Simulation summary

According to PET-OMat-S (machine-learned potential), a neutral Ni vacancy in Mg2Rh5NiB2 (space group P4/mbm) (40-atom cell, from the pure elements) has a formation energy of 0.84 eV.
According to optPBE-vdW, a neutral Ba vacancy (site 1 of 4) in Ba8SrPt4 (space group P-1) (26-atom cell, from the pure elements) (remark: doubtful: it includes the strain energy of another functional's geometry) has a formation energy of 2.41 eV.
At the PBEsol level, the neutral Al_{P} defect (site 1 of 3) in Ga6Al2P3As5 (space group Pm, monoclinic) (32-atom cell, from the pure elements) (remark: doubtful) shows a formation energy of 2.55 eV.
At the TM level, the neutral V_{In} defect (site 5 of 7) in In7P3AsSb3 (space group Cm, monoclinic) (42-atom cell, from the pure elements) (remark: doubtful: it includes the strain energy of another functional's geometry) shows a formation energy of 1.58 eV.
At the r2SCAN+rVV10 level, the neutral V_{S} defect (site 1 of 2) in Hf3S4Se2 (space group P31m, trigonal) (27-atom cell, from the pure elements) (remark: doubtful: it includes the strain energy of another functional's geometry) shows a formation energy of 4.57 eV.
According to SevenNet-l3i5 (machine-learned potential), the neutral V_{Ga} defect (site 2 of 3) in intermetallic Y2PtGa8 (space group P4/mmm, tetragonal) (33-atom cell, from the pure elements) has a formation energy of 0.80 eV.
According to PBEsol, a neutral C interstitial in Y2Sc2Ge2N (space group I4/mmm) (35-atom cell, from the pure elements) has a formation energy of 1.14 eV.
According to PET-MAD-S 1.6 (machine-learned potential), a neutral Al-on-Au antisite (12-fold site) in Au7Al3 (space group P63mc) (40-atom cell, Al-rich) has a formation energy of -0.15 eV.
At the PBEsol level, the neutral H_{i} defect in intermetallic FePt3 (space group P63/mmc, hexagonal) (24-atom cell, Pt-rich) shows a formation energy of 0.39 eV.
At the r²SCAN level, the neutral V_{Br} defect in K3OBr (space group P4/mbm, tetragonal) (30-atom cell, from the pure elements) shows a formation energy of 4.53 eV.
At the HSE06 level, the neutral H_{i} defect in GaAl6As6Sb (space group Cm, monoclinic) (42-atom cell, from the pure elements) (remark: doubtful: it includes the strain energy of another functional's geometry) shows a formation energy of 2.05 eV.
At the PBEsol level, the neutral In_{As} defect (site 3 of 6) in In8PAs6Sb (space group Cm, monoclinic) (32-atom cell, from the pure elements) (remark: doubtful) shows a formation energy of 1.70 eV.
At the r²SCAN level, the neutral V_{Fr} defect in francium strontium fluoride (FrSrF3) (space group Pm-3m, cubic) (35-atom cell, from the pure elements) shows a formation energy of 6.76 eV.
At the r²SCAN level, the neutral V_{O} defect (next to 2 Ga and 1 Ta) in gallium orthotantalate (space group I41md, tetragonal) (48-atom cell, from the pure elements) (remark: doubtful: the cell isn't fully relaxed) shows a formation energy of 5.45 eV.
According to PBEsol, the neutral Ag_{Ca} defect in intermetallic Sr2CaAg2 (space group P4/mbm, tetragonal) (30-atom cell, from the pure elements) has a formation energy of 0.34 eV.
According to r²SCAN, a neutral Al-on-Ga antisite (site 2 of 3) in Ga2AlP3 (space group P-4m2) (48-atom cell, from the pure elements) has a formation energy of -0.45 eV.